Simulation summary

We ran PBEsol on Y2Co5As2 [P4/mmm] (in the unit cell of Y2Co5P2) and found that its ⟨dNN⟩ is 2.380 Å and its mean distance between the arsenic site and the 4 closest atoms is 2.194 Å.

We ran r2SCAN on NaCrS2 [P-3m1] (in the unit cell of NaRhS2) and found that its ⟨dNN⟩ is 2.532 Å and its mean distance between the chromium site and the 6 closest atoms is 2.440 Å.